When an O atom (neighbours Ga at 1.89 Å (which has 4 O), Zn at 1.96 Å (4 O), Zn at 2.02 Å (4 O), Ga at 2.09 Å (3 O); 3.23 Å from the defect) at an O vacancy holding one H (charge -1; as H on metal; the missing O was bonded to 2 Ga and 1 Zn; nearest metals Ga at 1.6 Å, Zn at 1.7 Å, Ga at 2.1 Å, Ga at 3.1 Å and Zn at 3.5 Å) in amorphous InGaZnO4 cooled from the melt at 3 K/ps is calculated with HSE06 ΔSCF on r2SCAN geometries (remark: not checked against measurements; a learned potential made the glass; it may ionize in a larger cell; metals trap two of the electrons, and in HSE06 such forms are almost never as stable as charge +1; without the cell's charged background, about 0.2 eV higher per unit of positive charge), the core-level O 1s binding-energy shift (relative to its element's mean in the defect-free film) is 0.41 eV. We ran DD-PBE0 on HSE06 geometries on interstitial Si in α-quartz SiO2 in P3221 (charge +1, spin 1/2, about C1 symmetry, nucleus: Si with 2 O at 1.61 to 1.85 Å and 1 Si at 2.30 Å, part of the defect and with the most spin) (remark: the state is in doubt; the isotropic part lacks core polarization) and found that its isotropic ²⁹Si hyperfine coupling a is -705 MHz and its axial ²⁹Si hyperfine coupling b (A∥ = a + 2b) is -76.4 MHz.